Simulation summary

## NaAg3O4 (No. 14)
r2SCAN results
bulk modulus B0: 71 GPa

## PdIn3 (Cmcm)
r2SCAN results
bulk modulus B0: 74 GPa

## ZrOsTe (No. 216)
r2SCAN results
bulk modulus B0: 161 GPa

## CuSbAs2 (No. 115)
r2SCAN+rVV10 results
bulk modulus B0: 71 GPa

## SnTe2 (No. 164)
r2SCAN results
bulk modulus B0: 20 GPa

## Ir2CuGe (Fm-3m)
PBEsol results
bulk modulus B0: 266 GPa

## Sc2SiTe (No. 63)
r2SCAN results
bulk modulus B0: 49 GPa

## Pm8Al3N6 (No. 164)
r2SCAN results
bulk modulus B0: 113 GPa

## Ca4Cu3Ga (No. 38)
PBEsol results
bulk modulus B0: 40 GPa

## HfTa2B2C2 (No. 187)
r2SCAN results
bulk modulus B0: 301 GPa

## InAl2Sb3 (No. 36)
r2SCAN+rVV10 results
bulk modulus B0: 53 GPa

## SrGe3 (No. 166)
r2SCAN+rVV10 results
bulk modulus B0: 57 GPa

## CaYCoRuSi2 (P-4m2)
r2SCAN results
bulk modulus B0: 84 GPa

## BaTaSe3 (No. 194)
r2SCAN results
bulk modulus B0: 48 GPa

## IrCu3 (I4132)
r2SCAN results
bulk modulus B0: 208 GPa

## Al2BiSb (Pmc21)
r2SCAN results
bulk modulus B0: 50 GPa

## D019 MgCd3 (No. 194)
r2SCAN+rVV10 results
bulk modulus B0: 58 GPa
measured: bulk modulus = 40.1 GPa (Voigt average from measured stiffnesses)

## La2NiCu2 (C2/m)
r2SCAN results
bulk modulus B0: 63 GPa

## NiRuSi2 (No. 4)
r2SCAN results
bulk modulus B0: 230 GPa

## B2TeO6 (No. 14)
r2SCAN+D4 results
bulk modulus B0: 59 GPa

## Ag2MgSiS4 (No. 121)
r2SCAN results
bulk modulus B0: 64 GPa

## SrBi2O2F4 (No. 139)
r2SCAN+rVV10 results
bulk modulus B0: 110 GPa

## TaW2Mo (No. 51)
r2SCAN results
bulk modulus B0: 279 GPa

## Os2ZrSi (No. 225)
r2SCAN results
bulk modulus B0: 262 GPa

## Ba3Ag2O5 (No. 71)
r2SCAN results
bulk modulus B0: 89 GPa

## GaSiSe (No. 166)
r2SCAN+rVV10 results
bulk modulus B0: 41 GPa

## Sr4LaAsSe4 (No. 139)
r2SCAN+rVV10 results
bulk modulus B0: 52 GPa

## Sc2Hf5TiN8 (P4/mmm)
LDA results
bulk modulus B0: 284 GPa

## (AsH3)(H2S)3(As4S4)4 (P1)
r2SCAN+rVV10 results
bulk modulus B0: 10 GPa

## Zn2InGa2As3Te2 (No. 5)
r2SCAN+rVV10 results
bulk modulus B0: 61 GPa

## Sc11Ge10 (No. 139)
r2SCAN results
bulk modulus B0: 92 GPa

## Ni2Cu2Zn3Ge (No. 166)
r2SCAN+rVV10 results
bulk modulus B0: 160 GPa